First-principles data

We ran r²SCAN+rVV10 on monoclinic YSiTe$_3$ in P2$_1$/c and found that its B$_0$ is 40 GPa.